Relaxed structures from a DFT study of these cases:
- a 2-atom Au cluster on α-cristobalite SiO2(101) with 2.4 OSiMe3 and 2.4 OH per nm²
- a single Au adatom on α-cristobalite SiO2(101) with 2.4 OSiMe3 and 2.4 OH per nm²
- a 3-atom Au cluster on α-cristobalite SiO2(101) with 2.4 OSiMe3 and 2.4 OH per nm²
- a 4-atom Au cluster on α-cristobalite SiO2(101) with 2.4 OSiMe3 and 2.4 OH per nm²
- a 5-atom Au cluster on α-cristobalite SiO2(101) with 2.4 OSiMe3 and 2.4 OH per nm²
- a 6-atom Au cluster on α-cristobalite SiO2(101) with 2.4 OSiMe3 and 2.4 OH per nm²

They can include metastable forms and reference structures, such as a clean host or a free molecule. Learned potentials proposed many of the starting structures, and made any amorphous part.

A slab (Au6C12H48O64Si36), relaxed in r2SCAN+rVV10 with the first 40 atoms held:
166
Lattice="12.8567 0 0 -2.0524 12.6918 0 0 0 30.6" pbc="T T F"
H 7.08 2.814 2
H 3.353 5.987 2
H -0.375 9.16 2
H 8.755 12.333 2
H 1.73 0.184 2.474
H 10.859 3.357 2.474
H 7.132 6.53 2.474
H 3.405 9.703 2.474
O 5.86 1.102 3.332
O 2.133 4.275 3.332
O 11.262 7.448 3.332
O 7.535 10.621 3.332
Si 6.589 2.542 3.355
Si 2.862 5.715 3.355
Si -0.866 8.888 3.355
Si 8.264 12.061 3.355
Si 2.254 0.294 3.843
O 9.266 0.518 3.774
Si 11.383 3.467 3.843
O 5.539 3.691 3.774
Si 7.656 6.64 3.843
O 1.812 6.864 3.774
Si 3.929 9.813 3.843
O 10.942 10.037 3.774
O 0 2.816 3.898
O 9.129 5.989 3.898
O 5.402 9.162 3.898
O 1.675 12.335 3.898
Si 5.232 0.017 4.345
O 2.383 1.84 4.29
Si 1.505 3.19 4.345
O 11.512 5.013 4.29
Si 10.634 6.363 4.345
O 7.785 8.186 4.29
Si 6.907 9.536 4.345
O 4.058 11.358 4.29
O 7.806 2.577 4.414
O 4.078 5.75 4.414
O 0.351 8.923 4.414
O 9.48 12.096 4.414
Si 9.106 1.716 4.841
Si 5.374 4.892 4.848
Si 1.648 8.069 4.838
Si 10.774 11.233 4.847
O 10.404 2.679 4.867
O 6.682 5.843 4.867
O 2.958 9.016 4.866
O -0.773 12.182 4.867
O 5.281 0.622 5.846
O 1.529 3.865 5.819
O 10.667 7.004 5.826
O 6.959 10.155 5.842
O 8.933 1.079 6.312
O 5.172 4.303 6.339
O 1.413 7.505 6.325
O 10.545 10.617 6.328
O 0.4 1.957 7.113
O 2.037 11.452 7.243
Si 4.792 0.218 7.333
Si 1.053 3.431 7.306
O 9.467 5.193 7.271
Si 10.205 6.635 7.323
O 5.836 8.286 7.271
Si 6.48 9.768 7.333
O 3.598 6.972 7.685
O 11.087 0.584 7.83
Si 9.59 1.18 7.784
O 7.3 3.78 7.827
Si 5.79 4.361 7.829
Si 2.101 7.563 7.781
O 9.149 7.736 7.849
O -0.166 10.059 7.776
Si -1.636 10.721 7.789
O 3.7 1.282 7.855
O -0.031 4.472 7.905
O 5.382 10.825 7.859
Si 12.613 0.97 8.227
O 9.68 2.735 8.217
Si 8.821 4.087 8.246
O 2.319 3.45 8.305
O 11.469 6.653 8.312
Si 5.066 7.278 8.279
Si 1.324 10.445 8.294
O -1.476 12.258 8.252
O 6.03 0.243 8.372
O 5.877 5.883 8.384
O 2.178 9.074 8.37
O 7.704 9.831 8.386
O 8.644 0.343 8.781
Si 3.544 2.552 8.847
O 4.89 3.46 8.811
O 1.226 6.65 8.765
Si -0.134 5.779 8.855
Si 8.953 8.949 8.896
O 10.278 9.919 8.864
Si 5.273 12.095 8.863
O -0.032 1.808 9.584
O 8.942 4.586 9.809
O 5.011 7.881 9.781
O 1.296 11.095 9.781
H 4.697 8.782 9.912
H 0.898 11.967 9.892
H 8.351 5.264 10.159
O 3.283 2.014 10.336
H 12.344 1.547 10.392
O -0.36 5.472 10.415
O 8.727 8.38 10.375
H -0.072 8.599 10.433
O 5.128 11.569 10.373
H 5.626 1.523 10.895
H 11.113 8.229 10.875
Au 10.189 11.161 11.041
H 7.376 1.762 11.059
H 6.917 5.972 11.19
C -0.713 8.211 11.229
Au 10.654 0.56 11.348
H 0.827 3.683 11.332
Au 9.813 3.058 11.387
H 3.917 4.88 11.37
H 2.251 6.894 11.37
H 6.394 9.862 11.421
C 6.484 1.342 11.542
Si -0.164 6.495 11.725
Si 3.037 2.615 11.876
H 5.213 3.801 11.883
Si 8.057 8.08 11.873
H 2.464 11.246 11.873
Si 4.755 12.232 11.868
C 7.601 6.271 11.994
H 5.624 8.393 12.032
C 1.256 3.058 12.113
C 4.176 4.082 12.072
H 8.447 5.581 12.065
H -0.63 8.901 12.075
C 6.493 9.043 12.133
H 0.673 2.134 12.172
C 1.625 6.62 12.222
H 6.348 1.894 12.474
H 3.686 10.159 12.535
C 3.348 11.201 12.508
H 2.012 5.696 12.647
H 7.094 11.752 12.685
H 2.813 0.362 12.831
H 10.611 5.717 12.828
H 7.029 6.14 12.918
H 1.731 7.407 12.975
C 3.37 1.263 13.107
H 1.134 3.556 13.08
H 4.116 4.5 13.08
C 11.67 5.763 13.094
H 10.224 8.006 13.123
H 6.491 9.466 13.137
C 6.162 12.145 13.101
H 4.417 0.996 13.225
C 9.266 8.511 13.214
H 9.453 9.59 13.246
H 11.992 4.735 13.293
Au 10.345 12.424 13.281
H 8.434 0.453 13.485
Au 10.991 2.155 13.502
H 3.067 11.477 13.526
H 11.759 6.332 14.023
H 5.9 11.511 13.951
H 2.986 1.58 14.082
H 8.827 8.225 14.175
Au 12.462 1.193 15.42

A slab (Au6C12H48O64Si36), relaxed in PBEsol with the first 40 atoms held:
166
Lattice="12.8567 0 0 -2.0524 12.6918 0 0 0 30.6" pbc="T T F"
H 7.08 2.814 2
H 3.353 5.987 2
H -0.375 9.16 2
H 8.755 12.333 2
H 1.73 0.184 2.474
H 10.859 3.357 2.474
H 7.132 6.53 2.474
H 3.405 9.703 2.474
O 5.86 1.102 3.332
O 2.133 4.275 3.332
O 11.262 7.448 3.332
O 7.535 10.621 3.332
Si 6.589 2.542 3.355
Si 2.862 5.715 3.355
Si -0.866 8.888 3.355
Si 8.264 12.061 3.355
Si 2.254 0.294 3.843
O 9.266 0.518 3.774
Si 11.383 3.467 3.843
O 5.539 3.691 3.774
Si 7.656 6.64 3.843
O 1.812 6.864 3.774
Si 3.929 9.813 3.843
O 10.942 10.037 3.774
O 0 2.816 3.898
O 9.129 5.989 3.898
O 5.402 9.162 3.898
O 1.675 12.335 3.898
Si 5.232 0.017 4.345
O 2.383 1.84 4.29
Si 1.505 3.19 4.345
O 11.512 5.013 4.29
Si 10.634 6.363 4.345
O 7.785 8.186 4.29
Si 6.907 9.536 4.345
O 4.058 11.358 4.29
O 7.806 2.577 4.414
O 4.078 5.75 4.414
O 0.351 8.923 4.414
O 9.48 12.096 4.414
Si 1.653 8.069 4.837
Si 9.103 1.717 4.853
O 10.417 2.667 4.882
Si 5.375 4.881 4.859
O 6.682 5.844 4.884
O 2.962 9.02 4.882
Si 10.782 11.24 4.851
O -0.766 12.194 4.882
O 5.318 0.66 5.843
O 1.497 3.799 5.868
O 10.715 6.978 5.859
O 6.919 10.137 5.867
O 8.876 1.107 6.336
O 5.152 4.213 6.319
O 1.44 7.448 6.31
O 10.582 10.645 6.342
O 9.668 5.01 7.163
O 2.276 11.351 7.155
Si 4.934 0.151 7.334
O 0.526 1.848 7.313
O 6.022 8.174 7.349
Si 1.169 3.331 7.392
Si 10.312 6.489 7.362
Si 6.614 9.678 7.401
O 11.117 0.547 7.625
O 7.405 3.62 7.61
O 3.739 6.923 7.566
O -0.003 10.131 7.635
Si 2.239 7.496 7.713
Si 9.617 1.144 7.776
Si 5.899 4.202 7.762
Si -1.523 10.668 7.777
O 3.789 1.094 7.988
O 9.234 7.51 8.009
O 5.52 10.652 8.112
Si 8.866 4.041 8.2
O 0.099 4.301 8.152
Si 1.491 10.395 8.207
O 6.207 0.178 8.34
Si 12.562 0.848 8.295
O 2.508 3.371 8.299
O 5.987 5.718 8.316
Si 5.193 7.123 8.265
O 2.291 8.996 8.315
O 7.955 9.764 8.303
O 9.719 2.656 8.367
O 11.6 6.5 8.368
O -1.493 12.164 8.418
O 1.417 6.538 8.719
O 8.808 0.207 8.817
O 5.07 3.274 8.806
O 10.55 9.685 8.786
Si 3.682 2.434 8.911
Si 0.04 5.723 8.935
Si 9.156 8.855 8.911
Si 5.398 12.03 8.958
O 8.776 4.937 9.534
O 1.496 11.031 9.706
O 12.431 1.423 9.812
O 4.999 7.652 9.788
H 1.065 11.896 9.821
H 11.771 2.121 9.98
O 3.351 1.999 10.423
H 8.41 4.559 10.37
H 3.148 5.353 10.436
H 5.542 7.182 10.468
O 8.922 8.583 10.491
O 0.018 5.594 10.589
O 5.16 11.8 10.555
H 0.767 8.549 10.68
H 2.5 8.201 10.83
H 9.751 11.696 10.806
H -0.971 9.675 11.063
H -0.727 12.391 11.124
H 8.061 11.362 11.221
Au 6.991 1.538 11.258
H 0.835 3.36 11.283
C 1.522 8.075 11.318
C 2.838 5.404 11.491
H 6.472 9.15 11.592
C 9.1 11.235 11.565
Si 1.201 6.275 11.663
H 4.719 8.775 11.664
Au 11.071 4.59 11.755
Si 9.529 9.437 11.805
Si 2.597 1.681 11.88
H 2.879 4.396 11.92
H -1.272 8.111 11.866
C 11.364 9.191 11.899
H 2.643 10.697 11.916
H 0.785 11.842 11.929
C -0.012 12.597 11.938
Au 9.106 2.91 11.98
Au 6.563 3.962 11.999
H 3.598 6.018 12.016
C 1.045 2.7 12.137
C 5.531 9.354 12.128
Si 5.049 11.164 12.116
H 0.181 2.028 12.257
H 1.529 8.631 12.27
Au 6.303 6.491 12.532
H 9.22 11.811 12.497
Au 8.75 5.509 12.613
C 3.273 11.241 12.638
H 2.91 12.276 12.714
H -1.08 9.594 12.838
H 6.993 12.607 12.792
H -0.574 12.469 12.88
H 4.804 1.576 13.048
H 1.132 3.318 13.043
C 3.827 2.057 13.23
H 5.633 9.067 13.192
H 4.03 3.139 13.308
C 6.145 12.117 13.295
C 0.473 6.095 13.371
C 8.838 8.733 13.386
H -0.399 6.755 13.51
H 9.129 7.659 13.469
H 7.744 8.783 13.486
H 0.16 5.07 13.621
H 3.159 10.773 13.631
H 7.629 0.21 13.818
H 1.24 6.406 14.102
H 6.556 11.427 14.053
H 3.446 1.713 14.206
H 9.287 9.261 14.245

A slab (Au6C12H48O64Si36), relaxed in rev-vdW-DF2 with the first 40 atoms held:
166
Lattice="12.8567 0 0 -2.0524 12.6918 0 0 0 30.6" pbc="T T F"
H 7.08 2.814 2
H 3.353 5.987 2
H -0.375 9.16 2
H 8.755 12.333 2
H 1.73 0.184 2.474
H 10.859 3.357 2.474
H 7.132 6.53 2.474
H 3.405 9.703 2.474
O 5.86 1.102 3.332
O 2.133 4.275 3.332
O 11.262 7.448 3.332
O 7.535 10.621 3.332
Si 6.589 2.542 3.355
Si 2.862 5.715 3.355
Si -0.866 8.888 3.355
Si 8.264 12.061 3.355
Si 2.254 0.294 3.843
O 9.266 0.518 3.774
Si 11.383 3.467 3.843
O 5.539 3.691 3.774
Si 7.656 6.64 3.843
O 1.812 6.864 3.774
Si 3.929 9.813 3.843
O 10.942 10.037 3.774
O 0 2.816 3.898
O 9.129 5.989 3.898
O 5.402 9.162 3.898
O 1.675 12.335 3.898
Si 5.232 0.017 4.345
O 2.383 1.84 4.29
Si 1.505 3.19 4.345
O 11.512 5.013 4.29
Si 10.634 6.363 4.345
O 7.785 8.186 4.29
Si 6.907 9.536 4.345
O 4.058 11.358 4.29
O 7.806 2.577 4.414
O 4.078 5.75 4.414
O 0.351 8.923 4.414
O 9.48 12.096 4.414
Si 1.652 8.067 4.841
Si 9.1 1.713 4.859
O 10.418 2.664 4.893
Si 5.373 4.878 4.867
O 6.685 5.841 4.894
O 2.964 9.019 4.891
Si 10.78 11.236 4.857
O -0.765 12.193 4.892
O 5.314 0.667 5.844
O 1.501 3.799 5.876
O 10.701 6.975 5.867
O 6.932 10.153 5.861
O 8.856 1.08 6.334
O 5.15 4.198 6.326
O 1.439 7.423 6.306
O 10.577 10.61 6.338
O 2.221 11.348 7.12
O 9.65 4.984 7.163
Si 4.897 0.144 7.325
O 0.479 1.836 7.277
O 5.997 8.149 7.272
Si 1.127 3.322 7.391
Si 10.278 6.476 7.366
Si 6.581 9.661 7.375
O 11.093 0.471 7.627
O 3.733 6.86 7.59
O 7.391 3.571 7.655
Si 2.238 7.465 7.712
O -0.019 10.053 7.664
Si 9.596 1.089 7.779
Si 5.886 4.178 7.78
Si -1.534 10.622 7.78
O 3.747 1.095 7.97
O 9.175 7.486 8.005
O 0.046 4.3 8.132
O 5.453 10.623 8.051
Si 8.87 3.999 8.208
Si 5.207 7.107 8.24
Si 1.49 10.363 8.191
Si 12.549 0.809 8.267
O 6.007 5.701 8.323
O 2.326 8.981 8.286
O 7.894 9.744 8.325
O 6.154 0.152 8.356
O 9.724 2.608 8.366
O 2.437 3.344 8.352
O 11.555 6.503 8.393
O -1.477 12.137 8.391
O 1.384 6.532 8.714
O 8.766 0.16 8.815
O 5.019 3.273 8.82
O 10.502 9.662 8.786
Si 3.638 2.414 8.928
Si 0.003 5.715 8.941
Si 9.103 8.83 8.919
Si 5.349 11.977 8.945
O 8.82 4.89 9.554
O 5.071 7.706 9.749
O 1.516 11.018 9.687
O 12.424 1.399 9.783
H 1.086 11.884 9.792
H 11.723 2.054 9.959
O 3.343 1.933 10.442
H 8.421 4.529 10.374
H 3.174 5.399 10.368
H 5.583 7.225 10.437
O 8.874 8.564 10.506
O 5.119 11.688 10.527
O 0.008 5.577 10.592
H 9.77 11.659 10.637
H 0.791 8.528 10.657
H 2.52 8.188 10.815
H -0.978 9.641 11.053
H 8.082 11.411 11.107
H -0.777 12.32 11.088
Au 6.803 1.581 11.155
H 0.766 3.253 11.204
C 1.542 8.057 11.299
C 2.852 5.37 11.42
C 9.123 11.272 11.435
Si 1.216 6.248 11.639
H 4.592 8.738 11.748
H 6.355 9.065 11.691
H 2.877 4.332 11.762
Au 11.053 4.417 11.834
H 11.507 8.063 11.79
Si 9.506 9.473 11.782
Si 2.536 1.612 11.88
C 11.337 9.148 11.87
H 0.698 11.765 11.941
C -0.09 12.525 11.924
Au 9.015 2.773 11.985
Au 6.47 3.999 12.007
H 3.608 5.926 12.005
H 2.582 10.708 11.958
C 0.981 2.645 12.091
Si 4.996 11.135 12.111
H 1.547 8.614 12.25
C 5.411 9.307 12.203
H 0.124 1.977 12.259
H 9.288 11.902 12.324
C 3.221 11.289 12.637
H 2.883 12.333 12.625
Au 8.755 5.417 12.706
Au 6.34 6.523 12.673
H 6.978 12.562 12.726
H -1.088 9.492 12.823
H -0.682 12.407 12.848
H 1.081 3.305 12.962
H 4.691 1.571 13.195
C 3.69 2.011 13.301
H 5.483 9.056 13.277
C 6.138 12.091 13.255
H 3.832 3.099 13.401
C 0.54 6.093 13.379
C 8.801 8.93 13.428
H -0.312 6.774 13.531
H 7.723 9.085 13.549
H 9.018 7.862 13.612
H 0.216 5.083 13.665
H 3.093 10.906 13.663
H 7.644 0.198 13.777
H 6.558 11.412 14.016
H 1.336 6.402 14.079
H 3.249 1.644 14.243
H 9.314 9.51 14.215

A slab (Au6C12H48O64Si36), relaxed in PBEsol with the first 40 atoms held:
166
Lattice="12.8567 0 0 -2.0524 12.6918 0 0 0 30.6" pbc="T T F"
H 7.08 2.814 2
H 3.353 5.987 2
H -0.375 9.16 2
H 8.755 12.333 2
H 1.73 0.184 2.474
H 10.859 3.357 2.474
H 7.132 6.53 2.474
H 3.405 9.703 2.474
O 5.86 1.102 3.332
O 2.133 4.275 3.332
O 11.262 7.448 3.332
O 7.535 10.621 3.332
Si 6.589 2.542 3.355
Si 2.862 5.715 3.355
Si -0.866 8.888 3.355
Si 8.264 12.061 3.355
Si 2.254 0.294 3.843
O 9.266 0.518 3.774
Si 11.383 3.467 3.843
O 5.539 3.691 3.774
Si 7.656 6.64 3.843
O 1.812 6.864 3.774
Si 3.929 9.813 3.843
O 10.942 10.037 3.774
O 0 2.816 3.898
O 9.129 5.989 3.898
O 5.402 9.162 3.898
O 1.675 12.335 3.898
Si 5.232 0.017 4.345
O 2.383 1.84 4.29
Si 1.505 3.19 4.345
O 11.512 5.013 4.29
Si 10.634 6.363 4.345
O 7.785 8.186 4.29
Si 6.907 9.536 4.345
O 4.058 11.358 4.29
O 7.806 2.577 4.414
O 4.078 5.75 4.414
O 0.351 8.923 4.414
O 9.48 12.096 4.414
Si 1.65 8.068 4.849
Si 9.107 1.714 4.854
O 10.409 2.68 4.885
Si 5.377 4.891 4.862
O 6.689 5.843 4.883
O 2.964 9.016 4.882
Si 10.777 11.232 4.861
O -0.767 12.184 4.883
O 1.536 3.862 5.83
O 10.664 6.97 5.85
O 5.287 0.619 5.858
O 6.976 10.148 5.854
O 8.915 1.071 6.327
O 1.395 7.509 6.344
O 5.17 4.31 6.364
O 10.551 10.623 6.355
O 0.388 1.962 7.133
Si 1.059 3.431 7.326
O 5.888 8.252 7.289
O 2.039 11.441 7.251
Si 4.804 0.207 7.353
O 9.484 5.201 7.406
Si 10.237 6.639 7.375
Si 6.506 9.749 7.354
O 3.616 6.977 7.647
O 11.083 0.549 7.825
Si 9.582 1.156 7.804
Si 2.116 7.566 7.793
O -0.161 10.056 7.818
Si -1.623 10.747 7.822
O 3.708 1.269 7.891
O 7.301 3.777 7.856
Si 5.786 4.36 7.865
O -0.021 4.484 7.928
O 9.198 7.772 7.883
O 5.38 10.79 7.874
Si 12.595 0.98 8.256
O 9.684 2.708 8.26
O 2.325 3.444 8.335
Si 8.817 4.06 8.331
Si 5.066 7.28 8.3
Si 1.337 10.448 8.331
O -1.448 12.286 8.285
O 6.039 0.222 8.407
O 11.519 6.687 8.351
O 2.197 9.074 8.404
O 7.719 9.838 8.429
O 5.866 5.876 8.454
O 8.652 0.307 8.819
O 1.279 6.642 8.81
Si 3.546 2.539 8.895
O 4.897 3.451 8.862
Si -0.098 5.784 8.9
O 10.291 9.974 8.935
Si 5.277 12.054 8.899
Si 8.98 8.967 8.953
O -0.101 1.819 9.624
O 4.952 7.912 9.794
O 1.331 11.098 9.824
O 8.896 4.465 9.931
H 4.67 8.84 9.875
H 0.968 11.997 9.923
H 8.341 5.177 10.307
H 12.217 1.54 10.411
O 3.272 1.992 10.383
O 8.777 8.383 10.435
O 5.133 11.494 10.403
O -0.325 5.46 10.463
H 0.062 8.591 10.55
H 11.221 8.257 10.988
Au 10.149 11.211 11.047
H 5.6 1.397 11.055
C -0.595 8.199 11.343
Au 10.626 0.593 11.435
H 7.334 1.693 11.418
H 0.83 3.672 11.422
H 7.112 5.885 11.379
H 2.341 6.751 11.404
Au 9.717 3.055 11.563
H 6.439 9.821 11.656
C 6.414 1.179 11.76
H 3.997 4.705 11.753
Si -0.087 6.459 11.8
H 5.719 8.205 11.868
H 2.51 10.955 11.88
Si 4.752 12.064 11.946
Si 2.969 2.451 11.974
Si 8.167 8.068 11.967
H 8.764 5.592 12.107
C 7.859 6.227 12.122
H 0.555 2.099 12.224
C 1.209 2.99 12.196
H -0.489 8.872 12.211
C 6.519 8.875 12.211
H 5.208 3.508 12.272
C 1.713 6.51 12.277
C 4.163 3.826 12.397
C 3.388 10.948 12.544
H 3.781 9.917 12.582
H 7.158 11.752 12.645
H 6.16 1.61 12.742
H 2.063 5.561 12.706
H 2.425 0.182 12.761
H 4.172 0.487 13.005
C 3.175 0.944 13.045
H 10.66 5.845 12.985
H 1.867 7.303 13.027
H 7.378 6.048 13.1
C 6.19 11.963 13.141
H 1.111 3.476 13.182
C 11.74 5.738 13.174
H 10.346 8.127 13.208
H 11.945 4.657 13.287
C 9.363 8.612 13.28
H 6.371 9.088 13.281
H 9.521 9.708 13.257
Au 10.256 12.381 13.343
H 4.024 4.149 13.442
Au 10.885 2.087 13.649
H 3.067 11.213 13.565
H 8.358 0.239 13.656
H 6.044 11.182 13.904
H 2.96 1.22 14.091
H -0.897 6.23 14.136
H 8.929 8.358 14.262
Au 12.288 1.026 15.555

A slab (Au6C12H48O64Si36), relaxed in rev-vdW-DF2 with the first 40 atoms held:
166
Lattice="12.8567 0 0 -2.0524 12.6918 0 0 0 30.6" pbc="T T F"
H 7.08 2.814 2
H 3.353 5.987 2
H -0.375 9.16 2
H 8.755 12.333 2
H 1.73 0.184 2.474
H 10.859 3.357 2.474
H 7.132 6.53 2.474
H 3.405 9.703 2.474
O 5.86 1.102 3.332
O 2.133 4.275 3.332
O 11.262 7.448 3.332
O 7.535 10.621 3.332
Si 6.589 2.542 3.355
Si 2.862 5.715 3.355
Si -0.866 8.888 3.355
Si 8.264 12.061 3.355
Si 2.254 0.294 3.843
O 9.266 0.518 3.774
Si 11.383 3.467 3.843
O 5.539 3.691 3.774
Si 7.656 6.64 3.843
O 1.812 6.864 3.774
Si 3.929 9.813 3.843
O 10.942 10.037 3.774
O 0 2.816 3.898
O 9.129 5.989 3.898
O 5.402 9.162 3.898
O 1.675 12.335 3.898
Si 5.232 0.017 4.345
O 2.383 1.84 4.29
Si 1.505 3.19 4.345
O 11.512 5.013 4.29
Si 10.634 6.363 4.345
O 7.785 8.186 4.29
Si 6.907 9.536 4.345
O 4.058 11.358 4.29
O 7.806 2.577 4.414
O 4.078 5.75 4.414
O 0.351 8.923 4.414
O 9.48 12.096 4.414
Si 9.106 1.711 4.86
O 10.411 2.678 4.894
Si 5.376 4.888 4.867
O 6.69 5.844 4.894
Si 1.649 8.066 4.855
O 2.966 9.015 4.892
Si 10.775 11.229 4.867
O -0.766 12.183 4.893
O 1.525 3.868 5.834
O 10.664 7 5.843
O 5.287 0.63 5.857
O 6.972 10.158 5.854
O 8.913 1.055 6.332
O 1.393 7.49 6.346
O 5.165 4.287 6.364
O 10.534 10.601 6.353
O 0.387 1.948 7.134
O 2.022 11.44 7.238
Si 4.78 0.215 7.346
Si 1.039 3.433 7.33
O 9.47 5.177 7.312
O 5.846 8.261 7.272
Si 6.476 9.758 7.348
Si 10.198 6.635 7.352
O 3.603 6.927 7.676
O 11.084 0.518 7.847
Si 9.586 1.142 7.811
Si 2.108 7.544 7.8
O -0.168 10.011 7.807
Si -1.639 10.7 7.825
O 3.669 1.278 7.865
O 7.307 3.73 7.856
Si 5.796 4.338 7.862
O -0.06 4.474 7.936
O 9.123 7.734 7.875
O 5.347 10.81 7.854
Si 12.608 0.95 8.256
O 9.713 2.703 8.252
Si 8.834 4.053 8.29
Si 5.069 7.258 8.295
Si 1.328 10.43 8.315
O -1.447 12.244 8.29
O 6.007 0.242 8.415
O 2.302 3.462 8.352
O 5.903 5.866 8.428
O 11.462 6.678 8.36
O 2.213 9.064 8.396
O 7.682 9.839 8.439
O 8.634 0.315 8.83
O 1.238 6.643 8.813
Si 3.528 2.541 8.888
O 4.889 3.446 8.863
Si -0.143 5.782 8.904
Si 8.935 8.941 8.949
O 10.271 9.914 8.922
Si 5.25 12.065 8.895
O -0.066 1.794 9.625
O 4.977 7.879 9.8
O 1.305 11.093 9.808
O 8.95 4.532 9.87
H 4.629 8.781 9.908
H 0.904 11.976 9.909
H 8.357 5.221 10.22
H 12.293 1.512 10.432
O 3.271 1.979 10.381
O 8.709 8.356 10.434
O 5.098 11.498 10.401
O -0.363 5.486 10.48
H -0.028 8.654 10.505
H 5.626 1.475 10.944
H 11.144 8.266 10.941
H 7.384 1.695 11.18
Au 10.278 11.169 11.184
H 6.983 5.848 11.331
C -0.675 8.252 11.299
H 0.842 3.702 11.362
H 2.314 6.861 11.353
Au 10.696 0.546 11.51
Au 9.785 3.04 11.546
H 3.967 4.848 11.464
H 6.312 9.767 11.545
C 6.464 1.269 11.622
Si -0.117 6.528 11.788
Si 3.027 2.583 11.939
H 2.4 11.159 11.893
Si 4.709 12.142 11.918
H 5.244 3.732 11.992
Si 8.053 8.034 11.952
H 5.594 8.217 12.046
H 8.581 5.549 12.146
C 7.691 6.198 12.104
H 0.631 2.169 12.246
C 1.25 3.077 12.165
C 4.201 4.031 12.165
C 1.694 6.654 12.24
H -0.592 8.935 12.163
C 6.431 8.907 12.216
C 3.287 11.1 12.536
H 6.299 1.8 12.572
H 3.621 10.049 12.555
H 2.077 5.749 12.726
H 7.071 11.703 12.714
H 2.74 0.312 12.88
H 1.826 7.496 12.94
H 10.674 5.781 12.976
H 1.149 3.61 13.124
H 7.163 6.051 13.061
C 3.321 1.206 13.168
H 4.127 4.436 13.187
C 11.749 5.822 13.206
H 10.241 8.094 13.205
C 6.114 12.021 13.162
H 4.369 0.916 13.292
C 9.241 8.531 13.304
H 6.383 9.266 13.253
H 12.072 4.793 13.429
H 9.349 9.626 13.363
Au 10.387 12.416 13.469
H 8.338 0.316 13.621
H 3.004 11.373 13.564
Au 10.927 2.13 13.709
H 5.881 11.31 13.968
H 2.936 1.531 14.149
H -0.98 6.425 14.119
H 8.818 8.189 14.264
Au 12.387 1.15 15.66
